DFT results

Task: estimate the r2SCAN result for Mn2FeInC (P4/mmm).
Answer: Bader volume averaged over Mn sites 11.4 Å³, Bader volume averaged over Fe sites 12.1 Å³, Bader volume averaged over In sites 19.8 Å³ and Bader volume averaged over C sites 10.7 Å³

Task: estimate the r2SCAN result for Ba3Zn2Ge2 (No. 12).
Answer: Bader volume averaged over Ba sites 30.6 Å³, Bader volume averaged over Zn sites 27.0 Å³ and Bader volume averaged over Ge sites 36.4 Å³

Q: What does r2SCAN give for AgCrTaS4 (Imma)?
A: The Bader volume averaged over Ag sites is 20.9 Å³, the Bader volume averaged over Cr sites is 10.3 Å³, the Bader volume averaged over Ta sites is 12.7 Å³ and the Bader volume averaged over S sites is 23.4 Å³.

Q: What does r2SCAN give for Na3Ag5Cl8 (No. 166)?
A: The Bader volume averaged over Na sites is 9.1 Å³, the Bader volume averaged over Ag sites is 19.5 Å³ and the Bader volume averaged over Cl sites is 27.6 Å³.

Q: What does r2SCAN give for La6PtO12 (R-3)?
A: The Bader volume averaged over La sites is 19.0 Å³, the Bader volume averaged over Pt sites is 12.0 Å³ and the Bader volume averaged over O sites is 15.0 Å³.

Q: What does r2SCAN give for Hf2WCr3 (No. 166)?
A: The Bader volume averaged over Hf sites is 14.3 Å³, the Bader volume averaged over W sites is 21.8 Å³ and the Bader volume averaged over Cr sites is 14.6 Å³.

Task: estimate the r2SCAN+rVV10 result for LiH2At (Cmcm).
Answer: Bader volume averaged over Li sites 4.3 Å³, Bader volume averaged over H sites 9.2 Å³ and Bader volume averaged over At sites 61.6 Å³

Task: estimate the r2SCAN result for KTaB2O6 (No. 31).
Answer: Bader volume averaged over K sites 21.9 Å³, Bader volume averaged over Ta sites 9.0 Å³, Bader volume averaged over B sites 1.6 Å³ and Bader volume averaged over O sites 16.8 Å³

Task: estimate the r2SCAN result for Fe5Rh2Pd2 (C2/m).
Answer: Bader volume averaged over Fe sites 11.3 Å³, Bader volume averaged over Rh sites 16.0 Å³ and Bader volume averaged over Pd sites 15.9 Å³

Task: estimate the r2SCAN result for Sr2MgNi4Sn3 (P-4m2).
Answer: Bader volume averaged over Sr sites 18.8 Å³, Bader volume averaged over Mg sites 7.7 Å³, Bader volume averaged over Ni sites 20.4 Å³ and Bader volume averaged over Sn sites 26.3 Å³

Q: What does r2SCAN give for La3Ir (Pnma)?
A: The Bader volume averaged over La sites is 31.1 Å³ and the Bader volume averaged over Ir sites is 33.9 Å³.

Task: estimate the r2SCAN+rVV10 result for Li2HgGa2I6 (P-1).
Answer: Bader volume averaged over Li sites 4.2 Å³, Bader volume averaged over Hg sites 34.0 Å³, Bader volume averaged over Ga sites 18.3 Å³ and Bader volume averaged over I sites 51.4 Å³

Task: estimate the r2SCAN result for MgAgInSn (Cm).
Answer: Bader volume averaged over Mg sites 7.7 Å³, Bader volume averaged over Ag sites 26.5 Å³, Bader volume averaged over In sites 28.6 Å³ and Bader volume averaged over Sn sites 33.3 Å³

Q: What does r2SCAN+rVV10 give for AgICl2 (No. 12)?
A: The Bader volume averaged over Ag sites is 19.4 Å³, the Bader volume averaged over I sites is 37.9 Å³ and the Bader volume averaged over Cl sites is 25.6 Å³.

Task: estimate the r2SCAN result for HfTi2Fe9 (No. 166).
Answer: Bader volume averaged over Hf sites 14.4 Å³, Bader volume averaged over Ti sites 11.0 Å³ and Bader volume averaged over Fe sites 13.8 Å³

Q: What does r2SCAN give for Na6ZnSn2 (No. 12)?
A: The Bader volume averaged over Na sites is 12.4 Å³, the Bader volume averaged over Zn sites is 35.6 Å³ and the Bader volume averaged over Sn sites is 71.1 Å³.

Task: estimate the r2SCAN result for PdTi2S4 (No. 227).
Answer: Bader volume averaged over Pd sites 19.7 Å³, Bader volume averaged over Ti sites 9.2 Å³ and Bader volume averaged over S sites 22.8 Å³

Task: estimate the r2SCAN result for Ag3PS3 (C2/c).
Answer: Bader volume averaged over Ag sites 20.4 Å³, Bader volume averaged over P sites 14.0 Å³ and Bader volume averaged over S sites 24.4 Å³

Task: estimate the r2SCAN result for AlRuF6 (No. 148).
Answer: Bader volume averaged over Al sites 3.0 Å³, Bader volume averaged over Ru sites 12.0 Å³ and Bader volume averaged over F sites 12.7 Å³

Q: What does r2SCAN+rVV10 give for C7H8S3 (No. 19)?
A: The Bader volume averaged over C sites is 10.0 Å³, the Bader volume averaged over H sites is 6.2 Å³ and the Bader volume averaged over S sites is 25.6 Å³.

Task: estimate the r2SCAN+rVV10 result for Fr2ScTe3 (Cmcm).
Answer: Bader volume averaged over Fr sites 46.5 Å³, Bader volume averaged over Sc sites 12.8 Å³ and Bader volume averaged over Te sites 53.0 Å³

Q: What does r2SCAN+U give for MnFeTi(PO4)3 (No. 161)?
A: The Bader volume averaged over Mn sites is 11.6 Å³, the Bader volume averaged over Fe sites is 7.3 Å³, the Bader volume averaged over Ti sites is 6.9 Å³, the Bader volume averaged over P sites is 2.8 Å³ and the Bader volume averaged over O sites is 15.4 Å³.

Task: estimate the r2SCAN+rVV10 result for CsCdAsS3 (No. 14).
Answer: Bader volume averaged over Cs sites 39.0 Å³, Bader volume averaged over Cd sites 19.6 Å³, Bader volume averaged over As sites 20.2 Å³ and Bader volume averaged over S sites 32.2 Å³

Q: What does r2SCAN give for V5Mo4Al (No. 123)?
A: The Bader volume averaged over V sites is 11.3 Å³, the Bader volume averaged over Mo sites is 18.1 Å³ and the Bader volume averaged over Al sites is 14.5 Å³.

Q: What does r2SCAN give for Ba3ZnGe3 (No. 12)?
A: The Bader volume averaged over Ba sites is 29.5 Å³, the Bader volume averaged over Zn sites is 21.2 Å³ and the Bader volume averaged over Ge sites is 32.8 Å³.

Task: estimate the r2SCAN result for HfNi4P2 (No. 136).
Answer: Bader volume averaged over Hf sites 12.6 Å³, Bader volume averaged over Ni sites 10.6 Å³ and Bader volume averaged over P sites 14.3 Å³

Task: estimate the r2SCAN+rVV10 result for CsRbAuCl (No. 160).
Answer: Bader volume averaged over Cs sites 39.4 Å³, Bader volume averaged over Rb sites 29.3 Å³, Bader volume averaged over Au sites 50.6 Å³ and Bader volume averaged over Cl sites 40.0 Å³

Q: What does r2SCAN give for YCo4Si2 (No. 136)?
A: The Bader volume averaged over Y sites is 13.6 Å³, the Bader volume averaged over Co sites is 12.4 Å³ and the Bader volume averaged over Si sites is 15.1 Å³.

Task: estimate the r2SCAN result for LaRhIrGe2 (No. 129).
Answer: Bader volume averaged over La sites 20.4 Å³, Bader volume averaged over Rh sites 19.5 Å³, Bader volume averaged over Ir sites 22.9 Å³ and Bader volume averaged over Ge sites 15.4 Å³

Task: estimate the r2SCAN result for MgIn2Sn6 (C2/m).
Answer: Bader volume averaged over Mg sites 8.5 Å³, Bader volume averaged over In sites 31.2 Å³ and Bader volume averaged over Sn sites 38.0 Å³

Q: What does r2SCAN give for YbPb3 (Pm-3m)?
A: The Bader volume averaged over Yb sites is 18.9 Å³ and the Bader volume averaged over Pb sites is 32.1 Å³.

Q: What does r2SCAN give for ordered SrPt2Ge0.5Si1.5 (No. 115)?
A: The Bader volume averaged over Sr sites is 16.8 Å³, the Bader volume averaged over Pt sites is 24.2 Å³, the Bader volume averaged over Ge sites is 15.5 Å³ and the Bader volume averaged over Si sites is 13.6 Å³.